ZnHgSe$_2$ (space group R3m) (+1.6% equibiaxial strain in (11$\bar{2}$0)) was studied in DFT (PBE), where its energy difference ΔE with respect to the unstrained lattice equals 3.182 meV/atom and its half-trace of the in-plane stress tensor (compression negative) equals 1.329 GPa.

Within DFT (PBE), Pb$_6$PAs$_3$ (space group R$\bar{3}$m) (+1.5% equibiaxial strain in (0001)) is found to have an energy difference ΔE with respect to the unstrained lattice of 1.737 meV/atom and a half-trace of the in-plane stress tensor (compression negative) of 0.582 GPa.